Task: estimate the PBEsol result for ZnBa2Te2F2 (space group P-4m2) (strained +3.38% in shear between [001] and [100]).
Answer: εs 13.0

Task: estimate the LDA result for CdSr2Se3 (space group Immm).
Answer: enthalpy of formation -1.51 eV atom⁻¹

Task: estimate the HSE06+BSE result for CdSr2Cl6 (space group P-31m) (under an applied pressure of 1.5 GPa).
Answer: binding energy Eb of the lowest-energy direct exciton 0.902 eV, energy of the first bright exciton 4.391 eV and real part of the complex refractive index at 589 nm with excitonic effects 1.852

Q: What does HSE06 give for Al3TaNi2 (space group Cmmm) (at the lattice parameters of Ti2TaAl3)?
A: The computed VBM–CBM gap is 0.00 eV.